Crystal & Symmetry & Case & Functional & Remark & Result \\
\hline
As$_{2}$NiO$_{6}$ & P-31m & - & r2SCAN+U & - & shear modulus G 96 GPa; modulus of elasticity 244 GPa \\
Ba$_{2}$O$_{5}$W & P4mm & (100) facet & r2SCAN & perhaps lowered by a distortion & surface energy per unit area 0.55 J/m^2 \\
B$_{5}$NiV$_{3}$ & Cmcm & - & r2SCAN & - & magnetization M 0.00 μB/atom \\
N$_{2}$OSi$_{2}$ & Cmc2$_{1}$ & - & HSE06 & - & calculated lowest direct bandgap 6.60 eV \\
CsCuO(O2) & P21/c & - & r2SCAN+U & - & volume 19.5 Å³ per atom \\
Ti6Sb2O & P-3m1 & - & r2SCAN & - & volume 15.9 Å³ per atom \\
MnPd$_{4}$ & I4/m & - & r2SCAN & - & calculated E$_{gap}$ 0.00 eV \\
Bi$_{2}$Pd$_{2}$Si$_{10}$W$_{5}$ & I4/mmm & - & r2SCAN & - & volume 15.5 Å³ per atom \\
CN$_{2}$OSc$_{4}$ & P4/mmm & - & r2SCAN & - & heat of formation -2.10 eV/atom \\
Tc$_{4}$TiV & P4/mmm & (111) facet & PBEsol & - & surface energy per unit area 3.20 J/m^2 \\
Cd2ZnAlSi2As5S & P1 & (010) surface & r2SCAN & - & surface energy per unit area 0.61 J/m^2 \\
MgN$_{14}$P$_{8}$ & Cmcm & - & HSE06 & - & volume 10.7 Å³ per atom \\